Simulation summary

r2SCAN gives Y₃Au₂Zn (P4/mmm, no. 123) a number of 4d electrons per yttrium atom in filled states of 2.3, an occupied Y 4d band center relative to the Fermi level of -2.32 eV, a number of 5d electrons per gold atom in filled states of 9.6, an occupied Au 5d band center relative to the Fermi level of -5.08 eV, a number of 3d electrons per zinc atom in filled states of 9.9 and an occupied Zn 3d band center relative to the Fermi level of -7.24 eV.